We ran DFT (r2SCAN) on ordered Zr0.5Ti0.5GeSb (space group P4mm, tetragonal) and found that its bulk resistivity times mean free path along the axis where the product is largest is 55.1 ×10⁻¹⁶ Ω m².
When FeMoTi2 (space group P4/mmm, tetragonal) is calculated with DFT (r2SCAN), the bulk resistivity times mean free path along the axis where the product is largest is 28.7 ×10⁻¹⁶ Ω m².
When ordered SrCu2Sb0.5As1.5 (space group P-4m2, tetragonal) is calculated with DFT (r2SCAN), the bulk resistivity times mean free path along the axis where the product is largest is 73.4 ×10⁻¹⁶ Ω m².
When Hf2ZnGe4 (space group Cmcm) is calculated with DFT (r2SCAN), the bulk resistivity times mean free path along the axis where the product is largest is 90.7 ×10⁻¹⁶ Ω m².